ωB97M-V/SMD//B3LYP-D4 with no outer waters gives aqueous [Cu(HO2)(H2O)4]⁺ (square pyramidal, doublet, ligand bound by 1 O, protonated at O; ligand, in any protonation state: peroxide) a Wiberg bond order of the Cu–O bond to the ligand of 0.38, a WBI_min(Cu–OH2) of 0.08 and a largest Cu–water Wiberg bond order of 0.16.